Q: What does r2SCAN+rVV10 give for the TmIn3(100)/cubic TaN(100) interface?
A: The interfacial work of separation is 2.38 J/m2, the minimum distance across the interface d_min is 2.35 Å and the work function difference (TmIn3 minus TaN) is 0.443 eV.

Task: estimate the r2SCAN meta-GGA result for the NiSi/InAs(001) metal-semiconductor junction.
Answer: specific interfacial energy 1.30 J/m2